Simulation summary

Compound & Space group & Case & Theory & Remark & Result \\
\hline
orthorhombic platinum monogermanide & - & (011) facet & RPBE & - & E_ads(C) from RPBE 4.01 eV \\
Mn3FeCo4 & P4/mmm & (110) surface, slab: large & RPBE & - & E_ads(C) from RPBE 1.13 eV; E_ads(O) from RPBE -0.89 eV; carbon adsorption energy minus oxygen adsorption energy calculated with the RPBE functional 2.03 eV \\
Ce2Ni5Cu5 & Pmmm & (001) surface, slab: large & RPBE & - & E_ads(C) from RPBE 2.32 eV; E_ads(O) from RPBE -2.29 eV; carbon adsorption energy minus oxygen adsorption energy calculated with the RPBE functional 4.616 eV \\
Ni7P4 & P-6m2 & (10-11) facet & RPBE & - & E_ads(C) from RPBE 2.916 eV; CH3 adsorption energy (RPBE) 0.20 eV; energy of adsorption of C minus that of CH3 using the Hammer–Hansen–Nørskov revised PBE (RPBE) functional 2.71 eV \\
MgTi3N4 & I4/mmm & (100) facet & RPBE & - & E_ads(C) from RPBE 3.81 eV \\
cubic niobium stannide & - & (100) facet & RPBE & - & E_ads(C) from RPBE 0.95 eV \\
B20 cobalt monogermanide & P2_13 & (110) facet & RPBE & - & E_ads(C) from RPBE 2.089 eV; CH3 adsorption energy (RPBE) 0.76 eV; energy of adsorption of C minus that of CH3 using the Hammer–Hansen–Nørskov revised PBE (RPBE) functional 1.33 eV \\
Er2Ir2Al & Immm & (001) facet & RPBE & - & E_ads(C) from RPBE 2.51 eV \\
Cr3Al & P4/mmm & (001) facet & RPBE & - & E_ads(C) from RPBE 0.59 eV; E_ads(O) from RPBE -1.40 eV; carbon adsorption energy minus oxygen adsorption energy calculated with the RPBE functional 1.99 eV \\
Dy2Rh2In & Immm & (112) facet & RPBE & - & E_ads(C) from RPBE 2.72 eV \\
Mn6Ga29 & P-1 & (01-1) facet & RPBE & - & E_ads(C) from RPBE 2.23 eV \\
SmPt2Zn3 & P6/mmm & - & RPBE & +3.05 eV on another face & E_ads(C) from RPBE 2.52 eV \\
Cu3AsSe3S & Cm & (010) facet & RPBE & - & E_ads(C) from RPBE 3.23 eV \\
Re2B3 & P6_3/mmc & (10-10) facet & RPBE & - & E_ads(C) from RPBE 0.13 eV \\
DyMgPd & P-62m & - & RPBE & - & E_ads(C) from RPBE 2.06 eV; carbon adsorption energy minus oxygen adsorption energy calculated with the RPBE functional 5.18 eV \\
Dy3Cu2Ga3 & Cmcm & (010) facet & RPBE & - & E_ads(C) from RPBE 1.86 eV \\
Pr3Cu4Sn4 & Immm & (011) facet & RPBE & - & E_ads(C) from RPBE 3.42 eV \\
MgNi2Si2 & Cmcm & (001) surface & RPBE & - & E_ads(C) from RPBE 2.891 eV; CH3 adsorption energy (RPBE) 0.53 eV; energy of adsorption of C minus that of CH3 using the Hammer–Hansen–Nørskov revised PBE (RPBE) functional 2.36 eV \\
FePd7 & I4/mmm & (114) facet & RPBE & - & E_ads(C) from RPBE 2.60 eV \\
MoAl2 & Cmcm & (131) facet, slab: large & RPBE & - & E_ads(C) from RPBE 1.86 eV; E_ads(O) from RPBE -1.28 eV; carbon adsorption energy minus oxygen adsorption energy calculated with the RPBE functional 3.15 eV \\
alpha′-FeCo & - & (110) facet & RPBE & - & E_ads(C) from RPBE 1.702 eV; CH3 adsorption energy (RPBE) 0.66 eV; energy of adsorption of C minus that of CH3 using the Hammer–Hansen–Nørskov revised PBE (RPBE) functional 1.04 eV \\
Pt6B & C2/c & (001) surface & RPBE & - & E_ads(C) from RPBE 2.18 eV \\
Mn3FeGe2 & Amm2 & (100) facet, slab: large & RPBE & - & E_ads(C) from RPBE 2.30 eV; E_ads(O) from RPBE 0.32 eV; carbon adsorption energy minus oxygen adsorption energy calculated with the RPBE functional 1.98 eV \\
ZrFe2Si2 & I4/mmm & (001) facet & RPBE & relaxed again to a c axis 11% shorter than its try's & E_ads(C) from RPBE 2.17 eV \\
CsPt4Ge4 & I4/m & - & RPBE & +3.40 eV on another face & E_ads(C) from RPBE 4.04 eV \\
Ca3Ga3Al2 & Cmcm & (010) facet & RPBE & - & E_ads(C) from RPBE 2.55 eV \\
Nd3CuGa3 & C2/m & (20-1) facet & RPBE & - & E_ads(C) from RPBE 2.17 eV \\
Re7B3 & P6_3mc & (0001) facet & RPBE & - & E_ads(C) from RPBE 0.51 eV \\
CaNi2Si2 & I4/mmm & (103) facet & RPBE & - & E_ads(C) from RPBE 3.148 eV; CH3 adsorption energy (RPBE) 0.41 eV; energy of adsorption of C minus that of CH3 using the Hammer–Hansen–Nørskov revised PBE (RPBE) functional 2.74 eV \\
C15 TiCr2 & - & (110) facet & RPBE & - & E_ads(C) from RPBE 0.30 eV; E_ads(O) from RPBE -2.92 eV; carbon adsorption energy minus oxygen adsorption energy calculated with the RPBE functional 3.21 eV \\
Ni2RhB & Pnma & (010) facet, slab: large & RPBE & - & E_ads(C) from RPBE 2.05 eV; E_ads(O) from RPBE -0.38 eV; carbon adsorption energy minus oxygen adsorption energy calculated with the RPBE functional 2.435 eV \\
Fe2Zn5 & P4/mbm & (310) surface & RPBE & - & E_ads(C) from RPBE 2.16 eV \\